Calculated properties

| Crystal | Case | Functional | Remark | l = 0 component of the spin population in the atom's PAW augmentation sphere [electrons] | Atomic p spin population (PAW sphere) [electrons] | d contribution to the atomic spin moment inside the PAW sphere [electrons] |
|---|---|---|---|---|---|---|
| amorphous In-Ga-Zn oxide (In:Ga:Zn = 2:1:2) | In atom (neighbours O at 2.09, 2.11, 2.13, 2.16 and 2.19 Å; nearest metal Zn at 3.03 Å; 4.77 Å from the defect) at an O vacancy (charge +1; the missing O was bonded to 2 Ga and 1 Zn; nearest metals Ga at 1.7 Å, Zn at 2.0 Å, Ga at 2.3 Å, Zn at 3.0 Å and In at 3.1 Å) | HSE06 on r2SCAN geometries | a learned potential made the glass; it may ionize in a larger cell; this form is never the stable one in HSE06 | 0.007 | 0.003 | 0.001 |